tetragonal (P42/nmc) Hf0.5Zr0.5O2 with N on 3.12% of the anion sites and compensating vacancies on 1.56% of the O sites, clamped to the polar phase's (001) plane at 0% biaxial strain, in its own lowest orientation, one quasi-random Hf16Zr16O61N2 cell by r²SCAN+rVV10 (remark: not checked against measurements; the tetragonal cell is distorted, and is tetragonal only on average) → orientationally averaged ε∞ 4.99
Sm-doped polar orthorhombic HfO2 (Pca2₁) with Sm on 12.5% of cation sites and charge-compensating vacancies on 3.12% of O sites, σ = 0, single SQS configuration, Hf28Sm4O62 by HSE06 hybrid DFT (remark: not checked against measurements) → orientationally averaged ε∞ 4.32
polar orthorhombic (Pca21) HfO2 with Gd on 12.5% of the cation sites and compensating vacancies on 3.12% of the O sites, stress-free, one quasi-random Hf28Gd4O62 cell by HSE06 hybrid DFT (remark: not checked against measurements) → orientationally averaged ε∞ 4.31
tetragonal (P42/nmc) HfO2 with Lu on 6.25% of the cation sites and Ta on 6.25% of the cation sites, stress-free, one quasi-random Hf28Lu2Ta2O64 cell by DFT (PBEsol) (remark: not checked against measurements; the tetragonal cell is distorted, and is tetragonal only on average) → orientationally averaged ε∞ 5.18
dual cation-doped m-ZrO2 (P21/c) with Gd on 12.5% and Ge on 6.25% of cation sites and charge-compensating vacancies on 3.12% of O sites, σ = 0, single SQS configuration, Zr26Gd4Ge2O62 by DFT-LDA (remark: not checked against measurements) → orientationally averaged ε∞ 5.07
HfO2, tetragonal, S.G. P42/nmc, lattice-matched to the polar phase's (101) plane under -2% biaxial strain, in its own preferred orientation by energy by DFT-LDA (remark: not checked against measurements) → orientationally averaged ε∞ 5.22
polar o-HfO2 co-doped with cation-site Al (3.12%) and anion-site F (1.56%), σ = 0, single SQS configuration, Hf31AlO63F by DFT (PBEsol) (remark: not checked against measurements) → orientationally averaged ε∞ 5.05
monoclinic P21/c Hf0.5Zr0.5O2 with 6.25% cation-site Sc doping and 1.56% of O sites vacant for charge compensation, σ = 0, single SQS configuration, Hf15Zr15Sc2O63 by DFT-LDA (remark: not checked against measurements) → orientationally averaged ε∞ 5.09
monoclinic P21/c ZrO2 with 12.5% cation-site Tm doping and 3.12% of O sites vacant for charge compensation, σ = 0, single SQS configuration, Zr28Tm4O62 by DFT-LDA (remark: not checked against measurements) → orientationally averaged ε∞ 5.07
lutetium-doped tetragonal Hf0.5Zr0.5O2 (space group P42/nmc) with Lu on 6.25% of its cation sites and compensating vacancies on 1.56% of its O sites, σ = 0, single SQS configuration, Hf15Zr15Lu2O63 by DFT (PBEsol) (remark: not checked against measurements) → orientationally averaged ε∞ 5.32
tetragonal polymorph of ZrO2 (P42/nmc) with 6.25% of its cation sites taken by Al and 6.25% by Ta, σ = 0, single SQS configuration, Zr28Al2Ta2O64 by DFT-LDA (remark: not checked against measurements; the cell is held, and may deform if free) → orientationally averaged ε∞ 5.49
tetragonal (P42/nmc) ZrO2 with Lu on 6.25% of the cation sites and Nb on 6.25% of the cation sites, stress-free, one quasi-random Zr28Lu2Nb2O64 cell by DFT-LDA (remark: not checked against measurements) → orientationally averaged ε∞ 5.62
polar o-Hf0.5Zr0.5O2 co-doped with cation-site Y (6.25%) and anion-site F (3.12%), σ = 0, single SQS configuration, Hf15Zr15Y2O62F2 by DFT-LDA (remark: not checked against measurements) → orientationally averaged ε∞ 5.20
Si-doped t-Hf0.5Zr0.5O2 (P42/nmc, 6.25% Si on cation sites), epitaxially strained to the (111) plane of the polar phase at +2% biaxial strain, in its own lowest-energy orientation, single Hf15Zr15Si2O64 SQS by DFT (PBEsol) (remark: not checked against measurements; the tetragonal cell is distorted, and is tetragonal only on average) → orientationally averaged ε∞ 5.18
tetragonal (P42/nmc) ZrO2 with Ba on 3.12% of the cation sites and compensating vacancies on 1.56% of the O sites, clamped to the polar phase's (111) plane at -1% biaxial strain, in its own lowest orientation, one quasi-random Zr31BaO63 cell by DFT-LDA (remark: not checked against measurements) → orientationally averaged ε∞ 5.54
Sr-doped polar orthorhombic Hf0.5Zr0.5O2 (Pca2₁) with Sr on 3.12% of cation sites and charge-compensating vacancies on 1.56% of O sites, σ = 0, single SQS configuration, Zr16Hf15SrO63 by r²SCAN+rVV10 (remark: not checked against measurements) → orientationally averaged ε∞ 4.84
monoclinic P21/c ZrO2 with 3.12% cation-site Pb doping and 1.56% of O sites vacant for charge compensation, σ = 0, single SQS configuration, Zr31PbO63 by DFT (PBEsol) (remark: not checked against measurements) → orientationally averaged ε∞ 5.39
dual cation-doped m-ZrO2 (P21/c) with La on 12.5% and Ti on 6.25% of cation sites and charge-compensating vacancies on 3.12% of O sites, σ = 0, single SQS configuration, Zr26La4Ti2O62 by r²SCAN+rVV10 (remark: not checked against measurements) → orientationally averaged ε∞ 4.89
gadolinium-doped tetragonal ZrO2 (space group P42/nmc) with Gd on 12.5% of its cation sites and compensating vacancies on 3.12% of its O sites, epitaxially strained to the (111) plane of the polar phase at +2% biaxial strain, in its own lowest-energy orientation, single Zr28Gd4O62 SQS by r2SCAN meta-GGA (remark: not checked against measurements; the tetragonal cell is distorted, and is tetragonal only on average) → orientationally averaged ε∞ 4.88
Ta-doped monoclinic HfO2 (P21/c) with 12.5% of cation sites doped and charge-compensating cation vacancies on 3.12% of cation sites, σ = 0, single SQS configuration, Hf27Ta4O64 by DFT (PBEsol) (remark: not checked against measurements) → orientationally averaged ε∞ 5.04
P42/nmc tetragonal Hf0.5Zr0.5O2:(Al,F), Al on 3.12% of cation sites, F on 1.56% of anion sites, σ = 0, single SQS configuration, Zr16Hf15AlO63F by r²SCAN+rVV10 (remark: not checked against measurements) → orientationally averaged ε∞ 4.86
Nd-doped polar orthorhombic HfO2 (Pca2₁) with Nd on 6.25% of cation sites and charge-compensating vacancies on 1.56% of O sites, σ = 0, single SQS configuration, Hf30Nd2O63 by DFT (PBEsol) (remark: not checked against measurements) → orientationally averaged ε∞ 5.10
ZrO2:La,Nb (6.25 and 6.25 cat%, respectively) in the monoclinic P21/c phase, σ = 0, single SQS configuration, Zr28La2Nb2O64 by HSE06 hybrid DFT (remark: not checked against measurements) → orientationally averaged ε∞ 4.56
ZrO2:In,Nb (6.25 and 6.25 cat%, respectively) in the monoclinic P21/c phase, σ = 0, single SQS configuration, Zr28In2Nb2O64 by DFT (PBEsol) (remark: not checked against measurements) → orientationally averaged ε∞ 5.39